Calculated properties

Calculations on a-In-Ga-O (In:Ga = 1:1) containing an O_i defect (charge 0, as a peroxide ion, with O bonded to Ga at 1.97 Å, In at 2.23 Å, In at 2.53 Å, and O bonded to Ga at 1.85 Å, In at 2.34 Å) with DFT (r2SCAN) (remark: a learned potential made the glass) yield a O-O bond length of 1.484 Å, a highest harmonic wavenumber of the defect's atoms, with the host held of 884 cm-1 and a mean Bader charge of that O of -0.72 e.
With DFT (r2SCAN), we obtain for an interstitial O2 molecule in amorphous InGaZnO4 (charge -2, as a peroxide ion, with O bonded to In at 2.18 Å, and O bonded to Zn at 2.00 Å, Zn at 2.05 Å, Ga at 2.17 Å) (remark: a learned potential made the glass) a O-O bond length of 1.509 Å, a highest harmonic wavenumber of the defect's atoms, with the host held of 825 cm-1 and a mean Bader charge of that O of -0.73 e.